Simulation summary

compound & case & method & remark & result \\
\hline
reaction Mo(PhEt)2* → Mo(cyclo[C(CHCH3)CHCHCHCHCH])(PhEt)* + H* on Mo(110) precovered with 9.1 NH per nm² & 1.75 nm² cell, PhEt: ethylbenzene & harmonic transition-state theory on optB88-vdW//rev-vdW-DF2 & the same calculation in rev-vdW-DF2 missed its lab check on clean surfaces' barriers; the program warned about an electronic state; the layer rearranges into a higher form than its reference, and a lower one may exist; may be too fast, as any rise to the separated fragments isn't counted & base-10 logarithm of the forward reaction rate constant in s⁻¹ at 200 °C 5.7; base-10 logarithm of the forward reaction rate constant in s⁻¹ at 300 °C 6.9; base-10 logarithm of the forward reaction rate constant in s⁻¹ at 400 °C 7.7 \\
reaction Ru(CH2)Cp(CO)2* → RuCp(CO)2* + CH2* on Ru(0001) & - & harmonic transition-state theory on rev-vdW-DF2 & this method missed its lab check on barriers & base-10 logarithm of the forward reaction rate constant in s⁻¹ at 200 °C 12.7; base-10 logarithm of the forward reaction rate constant in s⁻¹ at 300 °C 12.7; base-10 logarithm of the forward reaction rate constant in s⁻¹ at 400 °C 12.8; log10(k$_{rev}$/s⁻¹) at 300 °C, per site at unit coverages 5.3 \\
breakdown of CCHCHC(O)CHC already adsorbed on rhodium (111) into CHCHC* and CCHCO* & - & harmonic transition-state theory on optB88-vdW//rev-vdW-DF2 & the same calculation in rev-vdW-DF2 missed its lab check on barriers & base-10 logarithm of the forward reaction rate constant in s⁻¹ at 200 °C 5.0; base-10 logarithm of the forward reaction rate constant in s⁻¹ at 300 °C 6.5; base-10 logarithm of the forward reaction rate constant in s⁻¹ at 400 °C 7.6; log10(k$_{rev}$/s⁻¹) at 300 °C, per site at unit coverages 6.8 \\